LiZn2AlSe4 [I-42m] by HSE → calculated smallest direct band-gap energy Eg,dir 3.06 eV, density 4.33 g cm⁻³, formation energy with respect to competing phases 5 meV per atom
K₂Sr(SO₄)₂ [C2, no. 5] by r²SCAN → magnetic moment per atom 0.0 μB per atom
HfNb3C4 [Pm-3m] by r²SCAN → r2SCAN plasma frequency 6.76 eV, r2SCAN resistivity of a square wire of width 8 nm at 300 K 32.5 μΩ-cm, phonon-limited resistivity at 77 K from the Ziman formula (r2SCAN) 3.43 μΩ-cm, Drude relaxation time at 300 K (r2SCAN) 4.2 fs, temperature coefficient of resistivity (TCR) due to electron-phonon scattering at 300 K, calculated with r2SCAN 0.402 % per K, ratio of the resistivity along the least conductive direction to that along the most conductive 1.00
PrPdGa [Pnma, no. 62] by r²SCAN (remark: 4f moments left out) → magnetic moment per atom 0.0 μB per atom
Zr₅TaC₆ [C2/m, no. 12] by r²SCAN → magnetic moment per atom 0.0 μB per atom
ScIrGe [P-62m] by r²SCAN → bulk modulus B0 177 GPa
ErFe₈Al₄ [I4/mmm, no. 139] by r²SCAN → E_form -0.2 eV atom⁻¹
GeTe [R3m, no. 160], temperature: 300 by Boltzmann equation in PET-MAD, on a structure that the potential relaxed and DFT didn't → directionally averaged lattice contribution to the thermal conductivity at 300 K (MLFF + BTE) 4.41 W/m-K, phonon thermal conductivity in the direction of highest conductivity at 300 K from Boltzmann transport calculations with an ML potential 5.22 W/m-K, lattice contribution to the thermal conductivity at 300 K, minimized over direction (Boltzmann equation, ML interatomic potential) 2.80 W/m-K, κL,max/κL,min at 300 K (MLIP, BTE) 1.86, average lattice thermal conductivity without isotope scattering at 300 K from the Boltzmann transport equation with a machine-learned interatomic potential 4.57 W/m-K, mean relative phonon linewidth at 300 K (BTE, machine-learning potential) 1.33 % [expt.: GeTe (rhombohedral, R3m): thermal conductivity = 8 W/(m K) (300 K, total, p-type with high carrier concentration)]